We ran rev-vdW-DF2 on the formation of Mo(NH2)* and (CH3)3CN* from Mo((CH3)3CN)(NH2)* on the Mo/N-terminated (001) facet of β-phase Mo2N (remark: this method missed its lab check; the program warned about an electronic state) and found that its intrinsic activation energy of the surface step, from the adsorbed reactant is 1.61 eV.